PET-OMat-S (machine-learned potential) gives tetragonal PtNi$_{8}$ (I4/mmm) an elastic stiffness c44 of 123.0 GPa, a ν$_{H}$ of 0.309, a longitudinal sound velocity v$_{l}$ (polycrystalline) of 5.506 km/s, a polycrystalline shear wave velocity of 2.896 km/s and a Debye temperature from elastic constants of 428.5 K.